Simulation summary

According to ωB97M-V/SMD//B3LYP-D4, the oxidation of the Si-Si bond in the silicon cluster model SiH(SiH3)(OH)-SiH3 by H2O2 in aqueous solution (3 extra explicit waters, c(etchant) = 1 mol/L, oxidation in one step) (remark: this method missed its lab check; a lower path may exist) has a gas-phase electronic contribution to ΔG‡ at 25 °C of 38.0 kJ mol⁻¹, a continuum solvation component of the Gibbs free energy barrier at 25 °C of 15.4 kJ mol⁻¹, a ΔZPE‡ at 25 °C of 1.0 kJ mol⁻¹, a finite-temperature enthalpy correction to the Gibbs free energy barrier (without ZPVE) at 25 °C of -1.5 kJ mol⁻¹ and a −TΔS‡ at 25 °C of 54.3 kJ mol⁻¹. At the ωB97M-V/SMD//B3LYP-D4 level, aqueous Si-H bond oxidation with AcOOH as the oxidant in the Si(GeH3)(SiH3)(OH)-H cluster used to model SiGe (3 additional explicit water molecules, 1 M etchant, stepwise oxidation) (remark: this method missed its lab check) shows a gas-phase electronic contribution to ΔG‡ at 25 °C of 58.4 kJ mol⁻¹, a continuum solvation component of the Gibbs free energy barrier at 25 °C of -10.5 kJ mol⁻¹, a ΔZPE‡ at 25 °C of 0.0 kJ mol⁻¹, a finite-temperature enthalpy correction to the Gibbs free energy barrier (without ZPVE) at 25 °C of 0.5 kJ mol⁻¹ and a −TΔS‡ at 25 °C of 53.4 kJ mol⁻¹. According to ωB97M-V/SMD//B3LYP-D4, HF2⁻ attack on Si(GeH3)2F–H (molecular model of SiGe) in water with rupture of the Si–H bond (3 added explicit waters, c(etchant) = 1 mol/L, along the associative path) (remark: this method missed its lab check; B3LYP-D4 and ωB97M-V disagree, so the saddle may be misplaced) has a gas-phase electronic contribution to ΔG‡ at 25 °C of -50.6 kJ mol⁻¹, a continuum solvation component of the Gibbs free energy barrier at 25 °C of 50.3 kJ mol⁻¹, a ΔZPE‡ at 25 °C of 2.1 kJ mol⁻¹, a finite-temperature enthalpy correction to the Gibbs free energy barrier (without ZPVE) at 25 °C of -0.9 kJ mol⁻¹ and a −TΔS‡ at 25 °C of 58.0 kJ mol⁻¹. At the ωB97M-V/SMD//B3LYP-D4 level, the aqueous cleavage of the Ge-S bond of Ge(OH)3-SGeH3 (a cluster model of sulfur-passivated germanium) by OH⁻ (3 added explicit waters, c(etchant) = 1 mol/L, along the associative path) (remark: this method missed its lab check) shows a gas-phase electronic contribution to ΔG‡ at 25 °C of 27.9 kJ mol⁻¹, a continuum solvation component of the Gibbs free energy barrier at 25 °C of 12.4 kJ mol⁻¹, a ΔZPE‡ at 25 °C of -2.4 kJ mol⁻¹, a finite-temperature enthalpy correction to the Gibbs free energy barrier (without ZPVE) at 25 °C of -2.8 kJ mol⁻¹ and a −TΔS‡ at 25 °C of 7.4 kJ mol⁻¹. According to ωB97M-V/SMD//B3LYP-D4, aqueous Zr–N bond cleavage by HF and H3O⁺ in the Zr(OH)3-NH2 cluster model of an oxidized zirconium nitride surface (1 M pre-complexed etchant, +3 explicit H2O, new metal-ligand bond forms first) (remark: this method missed its lab check; the metal has fewer neighbors than in many solids, so may react far more easily than its film; the metal may hold too few waters; ωB97M-V's barriers on metals are below measured ones) has a gas-phase electronic contribution to ΔG‡ at 25 °C of 33.8 kJ mol⁻¹, a continuum solvation component of the Gibbs free energy barrier at 25 °C of -10.7 kJ mol⁻¹, a ΔZPE‡ at 25 °C of 10.6 kJ mol⁻¹, a finite-temperature enthalpy correction to the Gibbs free energy barrier (without ZPVE) at 25 °C of -5.5 kJ mol⁻¹ and a −TΔS‡ at 25 °C of 15.0 kJ mol⁻¹. According to ωB97M-V/SMD//B3LYP-D4, Ge–H bond scission by HF(aq) in the Ge(SiH3)F2–H cluster model of SiGe (3 added explicit waters, c(etchant) = 1 mol/L, along the associative path) (remark: this method missed its lab check; ωB97M-V's barriers for Ge and SiGe are far above those from measured etch rates) has a gas-phase electronic contribution to ΔG‡ at 25 °C of 60.5 kJ mol⁻¹, a continuum solvation component of the Gibbs free energy barrier at 25 °C of 13.2 kJ mol⁻¹, a ΔZPE‡ at 25 °C of -3.3 kJ mol⁻¹, a finite-temperature enthalpy correction to the Gibbs free energy barrier (without ZPVE) at 25 °C of 2.0 kJ mol⁻¹ and a −TΔS‡ at 25 °C of 46.4 kJ mol⁻¹. According to ωB97M-V/SMD//B3LYP-D4, the aqueous cleavage of the Si-O bond of Si(CH3)2F-OSiH3 (a cluster model of a low-k organosilicate) by acid hydrolysis with H3O⁺ (3 further explicit waters, etchant at 1 mol/L, associative path) (remark: this method missed its lab check; probably too high, as the hydronium must stay beside the bond) has a gas-phase electronic contribution to ΔG‡ at 25 °C of -3.5 kJ mol⁻¹, a continuum solvation component of the Gibbs free energy barrier at 25 °C of 36.0 kJ mol⁻¹, a ΔZPE‡ at 25 °C of 6.9 kJ mol⁻¹, a finite-temperature enthalpy correction to the Gibbs free energy barrier (without ZPVE) at 25 °C of -3.8 kJ mol⁻¹ and a −TΔS‡ at 25 °C of 61.2 kJ mol⁻¹. At the ωB97M-V/SMD//B3LYP-D4 level, the aqueous cleavage of the Al-O bond of Al(OH)2(H2O)-OSi(OH)3 (a cluster model of a silicate of Al) by HF with H3O⁺ (3 further explicit waters, etchant at 1 mol/L, its parts already together, a path on which the metal first binds the new group) (remark: this method missed its lab check; the metal has fewer neighbors than in many solids, so may react far more easily than its film; the metal may hold too few waters; ωB97M-V's barriers on metals are below measured ones; forms with a further bridge, which can be much lower, were left out) shows a gas-phase electronic contribution to ΔG‡ at 25 °C of 125.6 kJ mol⁻¹, a continuum solvation component of the Gibbs free energy barrier at 25 °C of -50.6 kJ mol⁻¹, a ΔZPE‡ at 25 °C of -2.6 kJ mol⁻¹, a finite-temperature enthalpy correction to the Gibbs free energy barrier (without ZPVE) at 25 °C of -5.3 kJ mol⁻¹ and a −TΔS‡ at 25 °C of 9.5 kJ mol⁻¹. At the ωB97M-V/SMD//B3LYP-D4 level, Ge-Si scission by HO2⁻(aq) (no O-O scission in the anion, SiGe modeled as the cluster GeH2(SiH3)-SiH3) (direct reaction in 1 M etchant without forming an adduct, 3 extra explicit solvent waters) (remark: this method missed its lab check; rough, as its top isn't a saddle; ωB97M-V's barriers for Ge and SiGe are far above those from measured etch rates) shows a gas-phase electronic contribution to ΔG‡ at 25 °C of 18.9 kJ mol⁻¹, a continuum solvation component of the Gibbs free energy barrier at 25 °C of 50.0 kJ mol⁻¹, a ΔZPE‡ at 25 °C of 1.4 kJ mol⁻¹, a finite-temperature enthalpy correction to the Gibbs free energy barrier (without ZPVE) at 25 °C of 2.7 kJ mol⁻¹ and a −TΔS‡ at 25 °C of 45.8 kJ mol⁻¹. According to ωB97M-V/SMD//B3LYP-D4, the aqueous cleavage of the Sn-O bond of Sn(OH)3-OSn(OH)2CH3 (a cluster model of a tin-oxo resist) by HCl (3 further explicit waters, etchant at 1 mol/L, its parts already together, a path on which the metal first binds the new group) (remark: this method missed its lab check; the metal has fewer neighbors than in many solids, so may react far more easily than its film; the metal may hold too few waters; ωB97M-V's barriers on metals are below measured ones; forms with a further bridge, which can be much lower, were left out) has a gas-phase electronic contribution to ΔG‡ at 25 °C of 13.1 kJ mol⁻¹, a continuum solvation component of the Gibbs free energy barrier at 25 °C of 20.6 kJ mol⁻¹, a ΔZPE‡ at 25 °C of -2.0 kJ mol⁻¹, a finite-temperature enthalpy correction to the Gibbs free energy barrier (without ZPVE) at 25 °C of -1.4 kJ mol⁻¹ and a −TΔS‡ at 25 °C of 1.8 kJ mol⁻¹. At the ωB97M-V/SMD//B3LYP-D4 level, aqueous Ge–Ge bond scission in the Ge model cluster Ge(GeH3)2F–GeH3 by HF (direct reaction in 1 M etchant without forming an adduct, 3 extra explicit solvent waters) (remark: this method missed its lab check; ωB97M-V's barriers for Ge and SiGe are far above those from measured etch rates) shows a gas-phase electronic contribution to ΔG‡ at 25 °C of 149.4 kJ mol⁻¹, a continuum solvation component of the Gibbs free energy barrier at 25 °C of -50.0 kJ mol⁻¹, a ΔZPE‡ at 25 °C of -5.2 kJ mol⁻¹, a finite-temperature enthalpy correction to the Gibbs free energy barrier (without ZPVE) at 25 °C of 1.4 kJ mol⁻¹ and a −TΔS‡ at 25 °C of 50.2 kJ mol⁻¹. At the ωB97M-V/SMD//B3LYP-D4 level, the silicon nitride wet-etch step in which aqueous HF with acetic acid breaks the Si-N bond of the model cluster Si(NHSiH3)2(OH)-NHSiH3 (3 extra explicit H2O, [preassociated etchant] = 1 M, associative mechanism) (remark: this method missed its lab check; ωB97M-V's Si-N barriers are far below those from measured etch rates) shows a gas-phase electronic contribution to ΔG‡ at 25 °C of -40.1 kJ mol⁻¹, a continuum solvation component of the Gibbs free energy barrier at 25 °C of 0.6 kJ mol⁻¹, a ΔZPE‡ at 25 °C of 12.9 kJ mol⁻¹, a finite-temperature enthalpy correction to the Gibbs free energy barrier (without ZPVE) at 25 °C of 0.7 kJ mol⁻¹ and a −TΔS‡ at 25 °C of 58.2 kJ mol⁻¹. According to ωB97M-V/SMD//B3LYP-D4, the Sn-O bond-breaking step in wet etching of SnO2 (modeled by the Sn(OH)3-OSn(OH)3 cluster) by liquid water (model with 3 extra explicit waters, bond hydrolysis in pure water) (remark: this method missed its lab check; the metal has fewer neighbors than in many solids, so may react far more easily than its film; the metal may hold too few waters; ωB97M-V's barriers on metals are below measured ones; forms with a further bridge, which can be much lower, were left out) has a gas-phase electronic contribution to ΔG‡ at 25 °C of 53.7 kJ mol⁻¹, a continuum solvation component of the Gibbs free energy barrier at 25 °C of -11.5 kJ mol⁻¹, a ΔZPE‡ at 25 °C of 0.5 kJ mol⁻¹, a finite-temperature enthalpy correction to the Gibbs free energy barrier (without ZPVE) at 25 °C of -2.6 kJ mol⁻¹ and a −TΔS‡ at 25 °C of 5.1 kJ mol⁻¹. According to ωB97M-V/SMD//B3LYP-D4, the aqueous cleavage of the W-O bond of WO2(OH)-OWO2OH (a cluster model of WO3) by HF2⁻ (3 further explicit waters, etchant at 1 mol/L, a path on which the metal first binds the new group) (remark: this method missed its lab check; rough, as its top isn't a saddle; the metal has fewer neighbors than in many solids, so may react far more easily than its film; the metal may hold too few waters; ωB97M-V's barriers on metals are below measured ones; forms with a further bridge, which can be much lower, were left out) has a gas-phase electronic contribution to ΔG‡ at 25 °C of -23.9 kJ mol⁻¹, a continuum solvation component of the Gibbs free energy barrier at 25 °C of 63.7 kJ mol⁻¹, a ΔZPE‡ at 25 °C of -2.5 kJ mol⁻¹, a finite-temperature enthalpy correction to the Gibbs free energy barrier (without ZPVE) at 25 °C of -0.4 kJ mol⁻¹ and a −TΔS‡ at 25 °C of -0.4 kJ mol⁻¹. At the ωB97M-V/SMD//B3LYP-D4 level, Si–Si bond cleavage in Si(SiH3)(OH)2-SiH3 (a cluster model of silicon) via acid hydrolysis with aqueous H3O⁺ (direct reaction in 1 M etchant without forming an adduct, 3 extra explicit solvent waters) (remark: this method missed its lab check; probably too high, as the hydronium must stay beside the bond) shows a gas-phase electronic contribution to ΔG‡ at 25 °C of 223.4 kJ mol⁻¹, a continuum solvation component of the Gibbs free energy barrier at 25 °C of -154.0 kJ mol⁻¹, a ΔZPE‡ at 25 °C of 8.4 kJ mol⁻¹, a finite-temperature enthalpy correction to the Gibbs free energy barrier (without ZPVE) at 25 °C of -5.8 kJ mol⁻¹ and a −TΔS‡ at 25 °C of 63.9 kJ mol⁻¹. According to ωB97M-V/SMD//B3LYP-D4, the aqueous cleavage of the Ge-H bond of GeH(GeH3)2-H (a cluster model of germanium) by OH⁻ with N(CH3)4⁺ (with 3 extra waters treated explicitly, 1 mol L⁻¹ preassembled etchant, direct pathway involving no adduct) (remark: this method missed its lab check; rough, as its top isn't a saddle; ωB97M-V's barriers for Ge and SiGe are far above those from measured etch rates) has a gas-phase electronic contribution to ΔG‡ at 25 °C of 129.1 kJ mol⁻¹, a continuum solvation component of the Gibbs free energy barrier at 25 °C of -64.7 kJ mol⁻¹, a ΔZPE‡ at 25 °C of -4.8 kJ mol⁻¹, a finite-temperature enthalpy correction to the Gibbs free energy barrier (without ZPVE) at 25 °C of 4.2 kJ mol⁻¹ and a −TΔS‡ at 25 °C of 45.7 kJ mol⁻¹. At the ωB97M-V/SMD//B3LYP-D4 level, the Si–C bond-breaking reaction of Si(OH)3-CH2SiH3 (a cluster modeling SiC or SiCO) with HF2⁻ in water (2 added explicit waters, c(etchant) = 1 mol/L, along the associative path) (remark: this method missed its lab check) shows a gas-phase electronic contribution to ΔG‡ at 25 °C of -7.7 kJ mol⁻¹, a continuum solvation component of the Gibbs free energy barrier at 25 °C of 102.2 kJ mol⁻¹, a ΔZPE‡ at 25 °C of 5.4 kJ mol⁻¹, a finite-temperature enthalpy correction to the Gibbs free energy barrier (without ZPVE) at 25 °C of 0.1 kJ mol⁻¹ and a −TΔS‡ at 25 °C of 48.0 kJ mol⁻¹. According to ωB97M-V/SMD//B3LYP-D4, aqueous Ge-O scission with OH⁻ as the etching species (Ge(OH)3-OGeH3 cluster for GeO2) (3 added explicit waters, c(etchant) = 1 mol/L, along the associative path) (remark: this method missed its lab check) has a gas-phase electronic contribution to ΔG‡ at 25 °C of 47.7 kJ mol⁻¹, a continuum solvation component of the Gibbs free energy barrier at 25 °C of -2.6 kJ mol⁻¹, a ΔZPE‡ at 25 °C of -5.6 kJ mol⁻¹, a finite-temperature enthalpy correction to the Gibbs free energy barrier (without ZPVE) at 25 °C of -1.0 kJ mol⁻¹ and a −TΔS‡ at 25 °C of 0.8 kJ mol⁻¹. At the ωB97M-V/SMD//B3LYP-D4 level, NH3-induced Si–O bond scission in Si(CH3)3–OSiH3 (low-k OSG cluster model) in water (3 added explicit waters, c(etchant) = 1 mol/L, along the associative path) (remark: this method missed its lab check) shows a gas-phase electronic contribution to ΔG‡ at 25 °C of 169.0 kJ mol⁻¹, a continuum solvation component of the Gibbs free energy barrier at 25 °C of -122.5 kJ mol⁻¹, a ΔZPE‡ at 25 °C of 11.1 kJ mol⁻¹, a finite-temperature enthalpy correction to the Gibbs free energy barrier (without ZPVE) at 25 °C of -2.7 kJ mol⁻¹ and a −TΔS‡ at 25 °C of 57.0 kJ mol⁻¹. At the ωB97M-V/SMD//B3LYP-D4 level, aqueous Si-O scission with H2F3⁻ as the etching species (Si(OH)F2-OSiH3 cluster for SiO2) (3 added explicit waters, c(etchant) = 1 mol/L, along the associative path) (remark: this method missed its lab check) shows a gas-phase electronic contribution to ΔG‡ at 25 °C of 0.7 kJ mol⁻¹, a continuum solvation component of the Gibbs free energy barrier at 25 °C of 34.9 kJ mol⁻¹, a ΔZPE‡ at 25 °C of -3.9 kJ mol⁻¹, a finite-temperature enthalpy correction to the Gibbs free energy barrier (without ZPVE) at 25 °C of 1.1 kJ mol⁻¹ and a −TΔS‡ at 25 °C of -5.5 kJ mol⁻¹. At the ωB97M-V/SMD//B3LYP-D4 level, the Zn-O bond-breaking step in the etching of In, Ga, Zn or Sn oxide (e.g. IGZO or ITO, modeled by the Zn(OH)(H2O)2-OGa(OH)2(H2O) cluster) by aqueous OH⁻ (hydrolytic pathway, 1 M etchant, 3 added explicit waters) (remark: this method missed its lab check; the metal has fewer neighbors than in many solids, so may react far more easily than its film; the metal may hold too few waters; ωB97M-V's barriers on metals are below measured ones; forms with a further bridge, which can be much lower, were left out) shows a gas-phase electronic contribution to ΔG‡ at 25 °C of 48.9 kJ mol⁻¹, a continuum solvation component of the Gibbs free energy barrier at 25 °C of -15.8 kJ mol⁻¹, a ΔZPE‡ at 25 °C of -5.5 kJ mol⁻¹, a finite-temperature enthalpy correction to the Gibbs free energy barrier (without ZPVE) at 25 °C of -0.4 kJ mol⁻¹ and a −TΔS‡ at 25 °C of 0.5 kJ mol⁻¹. According to ωB97M-V/SMD//B3LYP-D4, F⁻ attack on a Si(OSiH3)2(OH)-OH cluster representing SiO2 with Si–O bond rupture in aqueous medium (3 added explicit waters, c(etchant) = 1 mol/L, along the associative path) (remark: this method missed its lab check) has a gas-phase electronic contribution to ΔG‡ at 25 °C of -82.8 kJ mol⁻¹, a continuum solvation component of the Gibbs free energy barrier at 25 °C of 89.0 kJ mol⁻¹, a ΔZPE‡ at 25 °C of 13.3 kJ mol⁻¹, a finite-temperature enthalpy correction to the Gibbs free energy barrier (without ZPVE) at 25 °C of -8.4 kJ mol⁻¹ and a −TΔS‡ at 25 °C of 76.4 kJ mol⁻¹. At the ωB97M-V/SMD//B3LYP-D4 level, the aqueous oxidation of the Si-Ge bond of SiH2(GeH3)-GeH3 (a cluster model of SiGe) by H2SO5 (3 further explicit waters, etchant at 1 mol/L, its parts already together, one-step oxidation) (remark: this method missed its lab check; ωB97M-V's barriers for Ge and SiGe are far above those from measured etch rates) shows a gas-phase electronic contribution to ΔG‡ at 25 °C of 77.0 kJ mol⁻¹, a continuum solvation component of the Gibbs free energy barrier at 25 °C of 12.7 kJ mol⁻¹, a ΔZPE‡ at 25 °C of -2.6 kJ mol⁻¹, a finite-temperature enthalpy correction to the Gibbs free energy barrier (without ZPVE) at 25 °C of 3.1 kJ mol⁻¹ and a −TΔS‡ at 25 °C of 46.6 kJ mol⁻¹. At the ωB97M-V/SMD//B3LYP-D4 level, the aqueous cleavage of the In-P bond of In(OH)2(H2O)-PH2 (a cluster model of InP) by water (no further explicit waters, etchant at 1 mol/L, hydrolysis) (remark: this method missed its lab check; a lower path may exist; the metal has fewer neighbors than in many solids, so may react far more easily than its film; the metal may hold too few waters; ωB97M-V's barriers on metals are below measured ones) shows a gas-phase electronic contribution to ΔG‡ at 25 °C of 90.7 kJ mol⁻¹, a continuum solvation component of the Gibbs free energy barrier at 25 °C of 22.5 kJ mol⁻¹, a ΔZPE‡ at 25 °C of -5.4 kJ mol⁻¹, a finite-temperature enthalpy correction to the Gibbs free energy barrier (without ZPVE) at 25 °C of -2.4 kJ mol⁻¹ and a −TΔS‡ at 25 °C of 27.8 kJ mol⁻¹. At the ωB97M-V/SMD//B3LYP-D4 level, acetic acid-induced Si–O scission in Si(OH)2F-OSiH3 (a cluster mimicking SiO2) in aqueous medium (3 added explicit waters, c(etchant) = 1 mol/L, along the associative path) (remark: this method missed its lab check) shows a gas-phase electronic contribution to ΔG‡ at 25 °C of -0.9 kJ mol⁻¹, a continuum solvation component of the Gibbs free energy barrier at 25 °C of 9.4 kJ mol⁻¹, a ΔZPE‡ at 25 °C of 10.3 kJ mol⁻¹, a finite-temperature enthalpy correction to the Gibbs free energy barrier (without ZPVE) at 25 °C of -3.1 kJ mol⁻¹ and a −TΔS‡ at 25 °C of 61.0 kJ mol⁻¹. According to ωB97M-V/SMD//B3LYP-D4, the wet-etch reaction in which aqueous OH⁻ breaks the Ge-Ge bond of germanium modeled as a GeH(GeH3)2-GeH3 cluster (direct reaction in 1 M etchant without forming an adduct, 3 extra explicit solvent waters) (remark: this method missed its lab check; ωB97M-V's barriers for Ge and SiGe are far above those from measured etch rates) has a gas-phase electronic contribution to ΔG‡ at 25 °C of -5.4 kJ mol⁻¹, a continuum solvation component of the Gibbs free energy barrier at 25 °C of 71.8 kJ mol⁻¹, a ΔZPE‡ at 25 °C of -4.0 kJ mol⁻¹, a finite-temperature enthalpy correction to the Gibbs free energy barrier (without ZPVE) at 25 °C of -0.9 kJ mol⁻¹ and a −TΔS‡ at 25 °C of 54.2 kJ mol⁻¹. According to ωB97M-V/SMD//B3LYP-D4, aqueous-phase Si–N bond cleavage by H2O in the silicon nitride model cluster Si(OH)3-NH2 (associative pathway in pure water, 3 extra explicit H2O) (remark: this method missed its lab check; ωB97M-V's Si-N barriers are far below those from measured etch rates) has a gas-phase electronic contribution to ΔG‡ at 25 °C of 1.0 kJ mol⁻¹, a continuum solvation component of the Gibbs free energy barrier at 25 °C of 0.6 kJ mol⁻¹, a ΔZPE‡ at 25 °C of 7.3 kJ mol⁻¹, a finite-temperature enthalpy correction to the Gibbs free energy barrier (without ZPVE) at 25 °C of -4.2 kJ mol⁻¹ and a −TΔS‡ at 25 °C of 49.2 kJ mol⁻¹. At the ωB97M-V/SMD//B3LYP-D4 level, the aqueous cleavage of the Si-H bond of Si(SiH3)3-H (a cluster model of silicon) by HF with H3O⁺ (3 further explicit waters, etchant at 1 mol/L, its parts already together, direct path with no adduct) (remark: this method missed its lab check) shows a gas-phase electronic contribution to ΔG‡ at 25 °C of 66.2 kJ mol⁻¹, a continuum solvation component of the Gibbs free energy barrier at 25 °C of -8.2 kJ mol⁻¹, a ΔZPE‡ at 25 °C of 1.5 kJ mol⁻¹, a finite-temperature enthalpy correction to the Gibbs free energy barrier (without ZPVE) at 25 °C of 0.9 kJ mol⁻¹ and a −TΔS‡ at 25 °C of 53.2 kJ mol⁻¹. According to ωB97M-V/SMD//B3LYP-D4, the aqueous cleavage of the In-O bond of In(OH)2(H2O)-OZn(OH)(H2O)2 (a cluster model of an oxide of In, Ga, Zn or Sn, such as IGZO or ITO) by OH⁻ (hydrolytic pathway, 1 M etchant, 3 added explicit waters) (remark: this method missed its lab check; the metal has fewer neighbors than in many solids, so may react far more easily than its film; the metal may hold too few waters; ωB97M-V's barriers on metals are below measured ones; forms with a further bridge, which can be much lower, were left out) has a gas-phase electronic contribution to ΔG‡ at 25 °C of 62.1 kJ mol⁻¹, a continuum solvation component of the Gibbs free energy barrier at 25 °C of -18.5 kJ mol⁻¹, a ΔZPE‡ at 25 °C of -3.0 kJ mol⁻¹, a finite-temperature enthalpy correction to the Gibbs free energy barrier (without ZPVE) at 25 °C of 0.4 kJ mol⁻¹ and a −TΔS‡ at 25 °C of -2.4 kJ mol⁻¹. At the ωB97M-V/SMD//B3LYP-D4 level, the scission of the Si-N bond of Si(NH2)3-NH2 (a Si3N4 model cluster) by H2PO4⁻ in aqueous solution (3 added explicit waters, c(etchant) = 1 mol/L, along the associative path) (remark: this method missed its lab check; ωB97M-V's Si-N barriers are far below those from measured etch rates) shows a gas-phase electronic contribution to ΔG‡ at 25 °C of -31.6 kJ mol⁻¹, a continuum solvation component of the Gibbs free energy barrier at 25 °C of -4.0 kJ mol⁻¹, a ΔZPE‡ at 25 °C of 15.5 kJ mol⁻¹, a finite-temperature enthalpy correction to the Gibbs free energy barrier (without ZPVE) at 25 °C of -0.8 kJ mol⁻¹ and a −TΔS‡ at 25 °C of 52.0 kJ mol⁻¹. According to ωB97M-V/SMD//B3LYP-D4, the aqueous cleavage of the Si-Si bond of SiH-Si at a corner of a ten-atom cage cut from silicon and capped with H, as on a (111) face (a cluster model of silicon) by water (3 further explicit waters, in pure water, associative path) (remark: this method missed its lab check) has a gas-phase electronic contribution to ΔG‡ at 25 °C of 136.1 kJ mol⁻¹, a continuum solvation component of the Gibbs free energy barrier at 25 °C of -40.5 kJ mol⁻¹, a ΔZPE‡ at 25 °C of -0.2 kJ mol⁻¹, a finite-temperature enthalpy correction to the Gibbs free energy barrier (without ZPVE) at 25 °C of -0.1 kJ mol⁻¹ and a −TΔS‡ at 25 °C of 44.4 kJ mol⁻¹. At the ωB97M-V/SMD//B3LYP-D4 level, the aqueous cleavage of the Si-O bond of Si(CH3)(OH)2-OSi(OH)3 (a cluster model of a low-k organosilicate) by acid hydrolysis with H3O⁺ (3 further explicit waters, etchant at 1 mol/L, associative path) (remark: this method missed its lab check; probably too high, as the hydronium must stay beside the bond) shows a gas-phase electronic contribution to ΔG‡ at 25 °C of 19.0 kJ mol⁻¹, a continuum solvation component of the Gibbs free energy barrier at 25 °C of 4.6 kJ mol⁻¹, a ΔZPE‡ at 25 °C of 14.1 kJ mol⁻¹, a finite-temperature enthalpy correction to the Gibbs free energy barrier (without ZPVE) at 25 °C of -4.7 kJ mol⁻¹ and a −TΔS‡ at 25 °C of 64.2 kJ mol⁻¹.